Relaxed structures from a DFT study of the reaction SiH2(NEt2)2 → SiH2(NEt2)* + NEt2* (dissociative adsorption) on bare monoclinic HfO2(-111)

They can include metastable forms and reference structures, such as a clean host or a free molecule. Learned potentials proposed many of the starting structures, and made any amorphous part.

A slab (C8H22Hf36N2O72Si), relaxed in r2SCAN+rVV10 with the first 36 atoms held:
141
Lattice="11.8704 0 0 -4.9449 11.0328 0 0 0 27.5" pbc="T T F"
O 7.925 3.174 6
O 2.319 6.852 6
O -3.286 10.529 6
O 10.59 0.415 6.448
O 4.985 4.093 6.448
O -0.62 7.771 6.448
O 4.385 0.5 6.553
O -1.22 4.177 6.553
O 5.045 7.855 6.553
O 8.164 0.628 6.949
Hf 9.442 2.306 6.904
O 2.559 4.306 6.949
Hf 3.837 5.984 6.904
O -3.046 7.983 6.949
Hf -1.768 9.662 6.904
O 1.771 1.988 7.136
O 8.036 5.665 7.136
O 2.431 9.343 7.136
Hf 3.791 2.556 7.16
Hf -1.815 6.234 7.16
Hf 4.451 9.911 7.16
Hf 6.25 0.095 7.445
Hf 0.579 0.316 7.425
Hf 0.645 3.773 7.445
Hf 6.844 3.994 7.425
Hf 6.91 7.45 7.445
Hf 1.239 7.671 7.425
O 5.826 2.099 7.943
O 0.221 5.776 7.943
O 6.486 9.454 7.943
O -0.571 2.208 8.154
O 5.695 5.886 8.154
O 0.089 9.564 8.154
O 8.513 3.061 8.492
O 2.908 6.738 8.492
O -2.697 10.416 8.492
O 3.743 2.906 9.123
O -1.866 6.577 9.123
O 4.395 10.243 9.131
O 6.642 0.186 9.495
O 1.032 3.861 9.495
O 7.296 7.536 9.504
O 0.222 0.264 9.73
O 6.493 3.948 9.749
O 0.889 7.623 9.728
Hf 5.492 2.028 10.035
Hf -0.12 5.702 10.022
Hf 6.149 9.384 10.03
O 4.211 0.43 10.161
O -1.391 4.106 10.182
O 4.88 7.783 10.213
Hf -0.284 2.246 10.28
Hf 5.976 5.932 10.337
Hf 0.375 9.603 10.266
Hf 8.541 3.522 10.486
Hf 2.939 7.223 10.497
Hf -2.669 10.9 10.495
O 9.648 1.67 10.572
O 4.04 5.354 10.604
O -1.56 9.029 10.586
Hf 8.37 0.088 10.742
Hf 2.769 3.751 10.729
Hf -2.835 7.448 10.726
O 1.757 1.836 11.027
O 8.055 5.507 11.04
O 2.422 9.199 11.038
O 7.23 1.923 11.284
O 1.624 5.611 11.263
O -3.99 9.282 11.273
O 4.475 2.839 11.625
O -1.096 6.55 11.619
O 5.177 10.24 11.641
O -0.255 2.747 12.288
O 0.414 10.147 12.259
O 6.049 6.399 12.354
O 8.857 3.573 12.626
O 3.255 7.288 12.648
O -2.378 10.922 12.612
O 8.03 0.032 12.823
O 2.401 3.673 12.809
O -3.175 7.364 12.808
Hf 7.765 5.382 13.234
Hf 1.428 1.78 13.325
Hf 2.007 5.686 13.291
Hf 2.07 9.175 13.309
Hf -3.607 9.35 13.324
Hf 7.614 2.025 13.358
O 6.445 3.815 13.394
O 0.87 7.504 13.461
O 0.224 0.105 13.606
Hf 4.462 3.242 13.591
Hf -1.122 6.946 13.573
Hf 5.139 10.601 13.602
O 5.713 1.492 13.861
Hf -1.149 3.492 13.915
O 0.144 5.19 13.922
O 6.374 8.801 13.915
Hf -0.527 10.856 13.858
Hf 4.987 7.2 13.968
O 3.899 5.253 14.065
O 9.521 1.575 14.19
O -2.274 5.4 14.228
O -1.738 8.961 14.216
O 3.275 1.68 14.313
O 3.922 9.089 14.296
O 0.379 2.589 14.77
O 6.748 6.181 14.843
O 0.976 9.943 14.759
H 2.044 7.293 15.596
H 6.389 2.408 16.015
H 5.186 4.265 16.013
H 9.903 2.899 16.114
N 7.632 4.073 16.149
Si 6.243 5.336 16.204
N 4.786 6.763 16.212
H 8.06 2.014 16.383
H -0.976 4.38 16.384
H 3.323 5.299 16.366
H 4.791 8.864 16.525
C 7.252 2.73 16.606
H 8.957 5.612 16.554
C 2.339 7.186 16.646
H 6.353 8.077 16.646
C 10.061 3.776 16.757
C 3.54 6.27 16.814
C 8.776 4.596 16.906
C 5.298 7.975 16.92
H 2.524 8.201 17.001
H 1.472 6.788 17.18
H 6.606 5.794 17.578
H -1.46 3.339 17.695
H 3.701 6.077 17.882
H 8.53 4.689 17.974
C 6.883 2.576 18.083
H 6.558 1.552 18.275
H 6.067 3.248 18.358
C 5.175 8 18.44
H 7.728 2.785 18.741
H 4.138 8.081 18.767
H 5.704 8.878 18.815
H 5.615 7.119 18.906

A slab (C8H22Hf36N2O72Si), relaxed in r2SCAN+rVV10 with the first 36 atoms held:
141
Lattice="11.8704 0 0 -4.9449 11.0328 0 0 0 27.5" pbc="T T F"
O 7.925 3.174 6
O 2.319 6.852 6
O -3.286 10.529 6
O 10.59 0.415 6.448
O 4.985 4.093 6.448
O -0.62 7.771 6.448
O 4.385 0.5 6.553
O -1.22 4.177 6.553
O 5.045 7.855 6.553
O 8.164 0.628 6.949
Hf 9.442 2.306 6.904
O 2.559 4.306 6.949
Hf 3.837 5.984 6.904
O -3.046 7.983 6.949
Hf -1.768 9.662 6.904
O 1.771 1.988 7.136
O 8.036 5.665 7.136
O 2.431 9.343 7.136
Hf 3.791 2.556 7.16
Hf -1.815 6.234 7.16
Hf 4.451 9.911 7.16
Hf 6.25 0.095 7.445
Hf 0.579 0.316 7.425
Hf 0.645 3.773 7.445
Hf 6.844 3.994 7.425
Hf 6.91 7.45 7.445
Hf 1.239 7.671 7.425
O 5.826 2.099 7.943
O 0.221 5.776 7.943
O 6.486 9.454 7.943
O -0.571 2.208 8.154
O 5.695 5.886 8.154
O 0.089 9.564 8.154
O 8.513 3.061 8.492
O 2.908 6.738 8.492
O -2.697 10.416 8.492
O 3.733 2.874 9.13
O -1.87 6.573 9.129
O 4.399 10.25 9.129
O 6.634 0.181 9.507
O 1.032 3.855 9.492
O 7.297 7.538 9.499
O 0.227 0.261 9.734
O 6.49 3.94 9.728
O 0.887 7.627 9.741
Hf 5.491 2.023 10.032
Hf -0.12 5.704 10.028
Hf 6.144 9.382 10.038
O 4.22 0.427 10.243
O -1.392 4.112 10.187
O 4.877 7.782 10.195
Hf -0.285 2.24 10.267
Hf 5.981 5.917 10.272
Hf 0.365 9.608 10.327
Hf 8.539 3.544 10.499
Hf 2.935 7.201 10.475
Hf -2.671 10.882 10.509
O 9.647 1.676 10.574
O 4.035 5.345 10.554
O -1.576 9.026 10.572
Hf 8.385 0.09 10.74
Hf 2.765 3.756 10.732
Hf -2.842 7.432 10.741
O 1.761 1.829 11.044
O 8.025 5.515 11.036
O 2.443 9.188 11.035
O 7.223 1.924 11.279
O 1.61 5.595 11.267
O -3.987 9.276 11.29
O 4.529 2.909 11.631
O -1.087 6.568 11.637
O 5.172 10.234 11.642
O -0.264 2.748 12.266
O 5.998 6.383 12.285
O 0.399 9.985 12.359
O 8.814 3.574 12.618
O 3.203 7.225 12.586
O -2.367 10.92 12.666
O 8.032 0.001 12.824
O 2.423 3.694 12.806
O -3.196 7.343 12.823
Hf 2.123 9.062 13.215
Hf 1.387 1.788 13.31
Hf 7.601 1.996 13.333
Hf 7.681 5.454 13.349
Hf 1.998 5.671 13.327
Hf -3.597 9.342 13.345
O 0.2 0.117 13.545
Hf 4.466 3.241 13.594
O 6.484 3.779 13.649
Hf -1.134 6.897 13.605
Hf 5.123 10.582 13.63
O 0.9 7.461 13.68
O 5.683 1.447 13.841
O 0.094 5.142 13.829
Hf -1.198 3.474 13.864
Hf 5.086 7.141 13.879
O 6.375 8.83 13.882
Hf -0.612 10.892 14.003
O 9.468 1.617 14.205
O 3.247 1.734 14.242
O 3.869 5.279 14.216
O -1.695 8.895 14.163
O 3.939 8.988 14.209
O -2.334 5.361 14.325
O 0.316 2.584 14.761
O 6.603 6.273 14.78
O 1.182 9.942 14.816
H -3.335 10.542 15.668
H 4.826 10.377 16.02
N -0.701 10.937 16.267
H 2.651 7.75 16.441
H -1.403 8.986 16.445
H 4.852 1.885 16.46
Si 1.334 10.254 16.469
H 3.121 1.675 16.645
H 8.715 0.622 16.65
H 6.576 0.672 16.701
H 4.335 8.158 16.741
C -3.093 10.282 16.71
C 4.089 1.232 16.9
N 2.999 9.764 16.902
C -1.613 9.959 16.883
C 4.123 10.643 16.866
H -3.719 9.436 17.005
C 3.307 8.354 17.089
H 1.54 0.12 17.289
H 0.722 9.156 17.273
H 10.751 0.37 17.984
H -1.397 9.859 17.953
C 5.005 10.671 18.112
H 5.466 9.7 18.302
C 4.268 1.243 18.414
C 3.156 7.847 18.521
H 3.39 6.78 18.579
H 5.194 0.748 18.716
H 4.309 2.275 18.767
H 3.441 0.755 18.931
H 2.131 7.994 18.862
H 4.412 10.947 18.986
H 3.817 8.382 19.202

A slab (C8H22Hf36N2O72Si), relaxed in r2SCAN+rVV10 with the first 36 atoms held:
141
Lattice="11.8704 0 0 -4.9449 11.0328 0 0 0 27.5" pbc="T T F"
O 7.925 3.174 6
O 2.319 6.852 6
O -3.286 10.529 6
O 10.59 0.415 6.448
O 4.985 4.093 6.448
O -0.62 7.771 6.448
O 4.385 0.5 6.553
O -1.22 4.177 6.553
O 5.045 7.855 6.553
O 8.164 0.628 6.949
Hf 9.442 2.306 6.904
O 2.559 4.306 6.949
Hf 3.837 5.984 6.904
O -3.046 7.983 6.949
Hf -1.768 9.662 6.904
O 1.771 1.988 7.136
O 8.036 5.665 7.136
O 2.431 9.343 7.136
Hf 3.791 2.556 7.16
Hf -1.815 6.234 7.16
Hf 4.451 9.911 7.16
Hf 6.25 0.095 7.445
Hf 0.579 0.316 7.425
Hf 0.645 3.773 7.445
Hf 6.844 3.994 7.425
Hf 6.91 7.45 7.445
Hf 1.239 7.671 7.425
O 5.826 2.099 7.943
O 0.221 5.776 7.943
O 6.486 9.454 7.943
O -0.571 2.208 8.154
O 5.695 5.886 8.154
O 0.089 9.564 8.154
O 8.513 3.061 8.492
O 2.908 6.738 8.492
O -2.697 10.416 8.492
O 3.741 2.904 9.123
O -1.865 6.576 9.125
O 4.394 10.241 9.131
O 6.641 0.184 9.495
O 1.032 3.862 9.497
O 7.296 7.536 9.504
O 0.222 0.263 9.73
O 6.493 3.948 9.748
O 0.888 7.622 9.728
Hf 5.49 2.028 10.033
Hf -0.119 5.702 10.025
Hf 6.148 9.383 10.03
O 4.212 0.429 10.167
O -1.388 4.106 10.187
O 4.879 7.783 10.217
Hf -0.284 2.245 10.281
Hf 5.975 5.931 10.334
Hf 0.375 9.602 10.267
Hf 8.542 3.52 10.484
Hf 2.937 7.221 10.498
Hf -2.669 10.899 10.496
O 9.647 1.669 10.57
O 4.039 5.353 10.602
O -1.561 9.029 10.584
Hf 8.369 0.085 10.741
Hf 2.767 3.751 10.731
Hf -2.834 7.448 10.728
O 1.756 1.834 11.027
O 8.061 5.505 11.035
O 2.419 9.197 11.041
O 7.229 1.924 11.28
O 1.622 5.612 11.271
O -3.99 9.281 11.275
O 4.473 2.838 11.622
O -1.09 6.556 11.625
O 5.178 10.242 11.641
O -0.262 2.732 12.292
O 6.064 6.399 12.346
O 0.406 10.131 12.267
O 8.856 3.576 12.626
O 3.245 7.285 12.645
O -2.381 10.922 12.614
O 8.025 0.033 12.818
O 2.394 3.666 12.81
O -3.175 7.36 12.812
Hf 7.761 5.383 13.222
Hf 1.425 1.776 13.33
Hf 2.014 5.681 13.304
Hf 2.061 9.171 13.32
Hf -3.607 9.349 13.326
Hf 7.611 2.022 13.353
O 6.449 3.811 13.392
O 0.875 7.494 13.523
O 0.223 0.101 13.615
Hf 4.46 3.237 13.586
Hf -1.122 6.937 13.583
Hf 5.134 10.606 13.602
O 5.714 1.488 13.863
Hf -1.152 3.488 13.914
O 0.134 5.177 13.908
O 6.373 8.795 13.909
Hf -0.531 10.853 13.864
O 3.918 5.233 14.042
Hf 4.981 7.216 13.954
O 9.511 1.576 14.196
O -2.29 5.398 14.246
O -1.741 8.959 14.221
O 3.273 1.677 14.318
O 3.917 9.102 14.288
O 0.372 2.586 14.775
O 0.974 9.95 14.769
O 6.711 6.134 14.855
H 2.659 6.817 15.472
H 5.126 4.236 15.965
H 6.385 2.309 16.051
H 9.863 2.879 16.128
N 4.684 6.907 16.131
N 7.582 4.009 16.194
Si 6.218 5.248 16.176
H -1.023 4.356 16.429
C 3.246 6.819 16.417
H 8.038 1.976 16.528
H 8.897 5.568 16.562
H 4.917 8.969 16.569
C 7.203 2.676 16.68
H 3.012 4.68 16.693
H 6.37 7.989 16.72
C 10.016 3.742 16.788
C 8.727 4.557 16.937
H 2.902 7.743 16.894
C 5.295 7.999 16.925
C 2.812 5.609 17.229
H 1.741 5.655 17.443
H 6.477 5.782 17.532
H 10.359 3.297 17.724
H 8.487 4.667 18.005
C 6.75 2.579 18.137
H 3.353 5.572 18.177
H 5.889 3.224 18.327
H 6.457 1.552 18.364
C 5.072 7.925 18.433
H 4.018 8.036 18.693
H 7.541 2.859 18.834
H 5.429 6.985 18.851
H 5.612 8.74 18.919

A slab (C8H22Hf36N2O72Si), relaxed in r2SCAN+rVV10 with the first 36 atoms held:
141
Lattice="11.8704 0 0 -4.9449 11.0328 0 0 0 27.5" pbc="T T F"
O 7.924 3.174 6
O 2.319 6.852 6
O -3.286 10.529 6
O 10.59 0.416 6.448
O 4.985 4.093 6.448
O -0.62 7.771 6.448
O 4.385 0.5 6.553
O -1.22 4.177 6.553
O 5.045 7.855 6.553
O 8.164 0.628 6.949
Hf 9.442 2.306 6.904
O 2.559 4.306 6.949
Hf 3.837 5.984 6.904
O -3.046 7.983 6.949
Hf -1.768 9.662 6.904
O 1.771 1.988 7.136
O 8.036 5.665 7.136
O 2.431 9.343 7.136
Hf 3.79 2.556 7.16
Hf -1.815 6.234 7.16
Hf 4.451 9.911 7.16
Hf 6.25 0.095 7.445
Hf 0.579 0.316 7.425
Hf 0.645 3.773 7.445
Hf 6.844 3.994 7.425
Hf 6.91 7.45 7.445
Hf 1.239 7.671 7.425
O 5.826 2.098 7.943
O 0.221 5.776 7.943
O 6.486 9.454 7.943
O -0.571 2.208 8.154
O 5.695 5.886 8.154
O 0.09 9.564 8.154
O 8.513 3.06 8.492
O 2.908 6.738 8.492
O -2.697 10.416 8.492
O 3.737 2.899 9.121
O -1.871 6.556 9.129
O 4.394 10.251 9.134
O 6.639 0.174 9.498
O 1.022 3.862 9.498
O 7.302 7.526 9.497
O 0.224 0.268 9.736
O 6.495 3.941 9.733
O 0.891 7.624 9.726
Hf 5.496 2.021 10.033
Hf -0.118 5.7 10.027
Hf 6.147 9.38 10.024
O 4.216 0.429 10.189
O -1.389 4.105 10.242
O 4.879 7.783 10.18
Hf -0.29 2.249 10.312
Hf 5.983 5.91 10.273
Hf 0.373 9.595 10.268
Hf 8.537 3.507 10.519
Hf 2.941 7.226 10.492
Hf -2.674 10.901 10.489
O 9.642 1.661 10.574
O 4.045 5.352 10.581
O -1.573 9.027 10.56
Hf 2.765 3.761 10.72
Hf -2.837 7.438 10.729
Hf 8.364 0.087 10.757
O 1.757 1.848 11.039
O 8.046 5.487 11.066
O 2.426 9.198 11.058
O 7.221 1.925 11.273
O 1.619 5.607 11.268
O -3.99 9.284 11.268
O 4.48 2.869 11.611
O -1.067 6.594 11.627
O 5.179 10.218 11.641
O -0.307 2.66 12.338
O 6.028 6.424 12.271
O 0.392 10.056 12.276
O 3.24 7.239 12.603
O -2.377 10.919 12.602
O 8.867 3.513 12.732
O 2.425 3.694 12.815
O -3.172 7.378 12.803
O 8.061 0.026 12.853
Hf 1.394 1.781 13.325
Hf 7.69 5.451 13.318
Hf 2.029 5.698 13.311
Hf 2.078 9.156 13.344
Hf -3.584 9.359 13.319
Hf 7.583 2.018 13.42
O 6.428 3.818 13.467
Hf 4.439 3.225 13.572
Hf -1.126 6.963 13.582
O 0.909 7.484 13.643
Hf 5.173 10.479 13.609
O 0.238 0.087 13.67
O 5.66 1.48 13.74
O 0.111 5.189 13.842
O 6.386 8.784 13.842
Hf -0.54 10.841 13.848
Hf 5.085 7.109 13.871
Hf -1.142 3.593 14.003
O 3.87 5.282 14.224
O -1.729 8.967 14.225
O 3.268 1.678 14.315
O -2.31 5.46 14.267
O 3.942 8.989 14.32
O 9.526 1.407 14.374
O 0.426 2.651 14.77
O 6.606 6.23 14.77
O 0.993 9.986 14.761
H 7.836 2.516 15.357
H 6.185 1.328 16
Si 9.142 1.689 16.052
N 9.923 3.316 16.343
H 8.07 4.314 16.282
H 0.396 4.8 16.363
H 10.272 0.809 16.535
H 9.417 5.352 16.624
H -0.125 2.421 16.869
C 8.997 4.373 16.855
H 4.006 9.379 16.929
C 6.495 1.132 17.024
N 7.948 0.963 17.068
H 6.037 0.171 17.279
C -0.763 3.209 17.255
C 0.042 4.494 17.35
H 2.298 9.382 17.342
H 6.25 3.214 17.573
C 3.295 9.607 17.726
H -0.522 5.319 17.787
H 4.849 2.195 17.923
C 5.942 2.228 17.925
H 0.919 4.323 17.976
C 8.36 0.037 18.131
H -1.104 2.907 18.251
C 8.681 4.288 18.343
H 9.391 0.253 18.418
H 8.399 3.277 18.639
H 7.841 4.949 18.561
H 3.5 8.95 18.575
H 7.746 0.237 19.017
H 6.277 2.12 18.959
H 9.519 4.606 18.964

A slab (C8H22Hf36N2O72Si), relaxed in r2SCAN+rVV10 with the first 36 atoms held:
141
Lattice="11.8704 0 0 -4.9449 11.0328 0 0 0 27.5" pbc="T T F"
O 7.925 3.174 6
O 2.319 6.852 6
O -3.286 10.529 6
O 10.59 0.415 6.448
O 4.985 4.093 6.448
O -0.62 7.771 6.448
O 4.385 0.5 6.553
O -1.22 4.177 6.553
O 5.045 7.855 6.553
O 8.164 0.628 6.949
Hf 9.442 2.306 6.904
O 2.559 4.306 6.949
Hf 3.837 5.984 6.904
O -3.046 7.983 6.949
Hf -1.768 9.662 6.904
O 1.771 1.988 7.136
O 8.036 5.665 7.136
O 2.431 9.343 7.136
Hf 3.791 2.556 7.16
Hf -1.815 6.234 7.16
Hf 4.451 9.911 7.16
Hf 6.25 0.095 7.445
Hf 0.579 0.316 7.425
Hf 0.645 3.773 7.445
Hf 6.844 3.994 7.425
Hf 6.91 7.45 7.445
Hf 1.239 7.671 7.425
O 5.826 2.099 7.943
O 0.221 5.776 7.943
O 6.486 9.454 7.943
O -0.571 2.208 8.154
O 5.695 5.886 8.154
O 0.089 9.564 8.154
O 8.513 3.061 8.492
O 2.908 6.738 8.492
O -2.697 10.416 8.492
O 3.739 2.868 9.132
O -1.864 6.589 9.126
O 4.384 10.258 9.135
O 6.641 0.175 9.513
O 1.035 3.855 9.491
O 7.295 7.538 9.502
O 0.228 0.268 9.729
O 6.492 3.931 9.74
O 0.892 7.635 9.737
Hf 5.51 2.008 10.032
Hf -0.122 5.707 10.025
Hf 6.109 9.401 10.077
O 4.216 0.43 10.231
O -1.394 4.12 10.177
O 4.869 7.768 10.184
Hf -0.287 2.242 10.263
Hf 5.986 5.919 10.262
Hf 0.372 9.619 10.304
Hf 8.539 3.544 10.494
Hf 2.938 7.194 10.468
Hf -2.679 10.886 10.491
O 9.649 1.693 10.583
O 4.035 5.337 10.556
O -1.568 9.035 10.581
Hf 2.77 3.748 10.727
Hf -2.847 7.443 10.733
Hf 8.449 0.068 10.813
O 1.754 1.83 11.048
O 8.033 5.529 11.02
O 2.426 9.187 11.067
O 7.232 1.902 11.305
O 1.607 5.593 11.262
O -3.986 9.288 11.288
O 4.528 2.88 11.642
O -1.088 6.57 11.636
O 5.154 10.211 11.66
O -0.266 2.763 12.262
O 6.008 6.372 12.273
O 0.4 10.05 12.36
O 8.793 3.618 12.6
O 3.212 7.217 12.572
O -2.375 10.927 12.638
O 2.426 3.698 12.804
O -3.18 7.361 12.829
O 3.095 11.023 12.946
Hf 2.174 9.054 13.199
Hf 1.358 1.798 13.31
Hf 7.602 2.013 13.342
Hf 7.685 5.457 13.326
Hf 1.994 5.674 13.314
Hf -3.643 9.359 13.336
Hf 4.458 3.241 13.595
O 6.47 3.78 13.643
Hf -1.134 6.92 13.594
O 0.894 7.499 13.636
O 0.219 0.121 13.662
Hf -1.22 3.508 13.848
O 0.094 5.193 13.841
O 5.682 1.44 13.918
Hf 5.094 7.126 13.867
O 6.368 8.794 13.868
Hf -0.651 10.885 13.89
Hf 5.106 10.59 14.011
O 3.232 1.715 14.248
O 9.465 1.758 14.209
O 3.859 5.27 14.223
O -1.719 8.964 14.221
O -2.33 5.383 14.319
O 3.893 8.885 14.286
O 0.332 2.659 14.75
O 6.604 6.246 14.774
O 1.131 9.885 14.849
H -3.172 10.845 15.864
H 11.285 1.234 16.139
N 5.029 10.625 16.076
N 4.397 0.053 16.403
H 4.971 2.054 16.423
Si 1.119 10.471 16.355
H 3.717 9.062 16.498
H -1.319 9.152 16.545
H 6.995 0.569 16.562
H 6.055 8.113 16.648
H 3.262 1.797 16.719
H 9.028 2.159 16.664
C 10.613 0.69 16.806
C -2.94 10.512 16.881
C 4.257 1.423 16.96
C 4.516 9.617 16.993
C -1.486 10.113 17.032
H -3.589 9.668 17.113
C 9.641 1.688 17.434
H 1.301 9.417 17.382
H 1.728 0.305 17.538
C 5.564 8.618 17.484
H 11.248 0.278 17.604
H 4.059 10.103 17.868
H 10.193 2.471 17.963
H 5.106 7.857 18.122
H 6.338 9.114 18.074
H -1.245 9.986 18.093
H 8.971 1.214 18.155
C 4.527 1.52 18.454
H 5.523 1.146 18.708
H 4.477 2.564 18.766
H 3.794 0.966 19.041

A slab (C8H22Hf36N2O72Si), relaxed in r2SCAN+rVV10 with the first 36 atoms held:
141
Lattice="11.8704 0 0 -4.9449 11.0328 0 0 0 27.5" pbc="T T F"
O 7.925 3.174 6
O 2.319 6.852 6
O -3.286 10.529 6
O 10.59 0.415 6.448
O 4.985 4.093 6.448
O -0.62 7.771 6.448
O 4.385 0.5 6.553
O -1.22 4.177 6.553
O 5.045 7.855 6.553
O 8.164 0.628 6.949
Hf 9.442 2.306 6.904
O 2.559 4.306 6.949
Hf 3.837 5.984 6.904
O -3.046 7.983 6.949
Hf -1.768 9.662 6.904
O 1.771 1.988 7.136
O 8.036 5.665 7.136
O 2.431 9.343 7.136
Hf 3.791 2.556 7.16
Hf -1.815 6.234 7.16
Hf 4.451 9.911 7.16
Hf 6.25 0.095 7.445
Hf 0.579 0.316 7.425
Hf 0.645 3.773 7.445
Hf 6.844 3.994 7.425
Hf 6.91 7.45 7.445
Hf 1.239 7.671 7.425
O 5.826 2.099 7.943
O 0.221 5.776 7.943
O 6.486 9.454 7.943
O -0.571 2.208 8.154
O 5.695 5.886 8.154
O 0.089 9.564 8.154
O 8.513 3.061 8.492
O 2.908 6.738 8.492
O -2.697 10.416 8.492
O 3.738 2.867 9.132
O -1.864 6.587 9.126
O 4.383 10.256 9.135
O 6.64 0.173 9.513
O 1.035 3.855 9.491
O 7.294 7.539 9.502
O 0.228 0.267 9.729
O 6.491 3.931 9.739
O 0.893 7.634 9.736
Hf 5.508 2.009 10.033
Hf -0.121 5.706 10.024
Hf 6.109 9.401 10.077
O 4.217 0.43 10.238
O -1.392 4.12 10.178
O 4.87 7.768 10.187
Hf -0.286 2.241 10.264
Hf 5.985 5.919 10.262
Hf 0.373 9.617 10.304
Hf 8.54 3.544 10.492
Hf 2.938 7.194 10.469
Hf -2.679 10.886 10.491
O 9.65 1.691 10.583
O 4.033 5.338 10.554
O -1.569 9.035 10.578
Hf 2.77 3.748 10.728
Hf -2.848 7.442 10.732
Hf 8.449 0.065 10.813
O 1.754 1.83 11.049
O 8.031 5.528 11.017
O 2.425 9.186 11.072
O 7.235 1.903 11.298
O 1.607 5.593 11.263
O -3.986 9.288 11.289
O 4.528 2.887 11.642
O -1.088 6.572 11.634
O 5.154 10.211 11.66
O -0.266 2.76 12.263
O 6.002 6.362 12.277
O 0.396 10.034 12.361
O 8.792 3.619 12.598
O 3.208 7.219 12.575
O -2.376 10.93 12.641
O 2.427 3.696 12.807
O -3.188 7.355 12.826
O 3.093 11.02 12.947
Hf 2.167 9.054 13.208
Hf 1.358 1.797 13.312
Hf 7.604 2.012 13.332
Hf 7.682 5.454 13.329
Hf 1.993 5.674 13.315
Hf -3.644 9.355 13.335
Hf 4.455 3.24 13.6
Hf -1.136 6.917 13.591
O 0.217 0.119 13.66
O 6.472 3.771 13.657
O 0.895 7.496 13.652
Hf -1.22 3.507 13.847
O 0.093 5.188 13.835
O 5.677 1.424 13.863
Hf 5.091 7.125 13.869
O 6.366 8.792 13.867
Hf -0.651 10.885 13.884
Hf 5.105 10.588 14.01
O 9.467 1.755 14.203
O 3.856 5.271 14.226
O -1.715 8.95 14.196
O 3.232 1.717 14.263
O -2.331 5.382 14.32
O 3.889 8.886 14.292
O 0.331 2.658 14.752
O 6.602 6.246 14.777
O 1.109 9.895 14.865
H -3.14 10.708 15.791
H 5.395 2.512 15.942
H 11.295 1.234 16.136
N 5.034 10.629 16.076
N 4.362 0.028 16.437
Si 1.102 10.492 16.371
H -1.179 9.05 16.479
H 3.708 9.079 16.51
H 7.003 0.569 16.553
H 9.033 2.162 16.644
H 6.021 8.091 16.644
H 3.032 1.625 16.666
C 10.618 0.696 16.802
H -3.506 9.311 16.819
C -2.941 10.243 16.763
C 4.985 2.45 16.953
C 4.517 9.627 16.997
C -1.46 9.978 16.976
C 3.986 1.313 17.091
H 4.496 3.395 17.194
C 9.645 1.7 17.421
H 1.3 9.444 17.401
C 5.558 8.619 17.482
H -3.353 10.927 17.504
H 11.247 0.287 17.607
H 5.845 2.34 17.615
H 10.195 2.488 17.943
H 4.073 10.12 17.875
H 6.356 9.112 18.042
H -1.262 9.857 18.05
H 8.974 1.231 18.144
H 5.102 7.877 18.144
H 3.82 1.116 18.158
